Calculated properties

According to HSE06, a C dangling bond (backed by three Si) near the interface of SiO2 on the polar faces of 4H-SiC (0.8 Å into the 4H-SiC from interface 2, the C face, (000-1), of 4H-SiC against SiO2, total charge +1, reaction: C-H → bare C + H in a nearby bond) (remark: one path at one site in one model; the products have a lower arrangement; this method missed its lab check) has an energy of the final state relative to the neutral passivated site alone and a hole at the valence edge of 4H-SiC of 2.44 eV.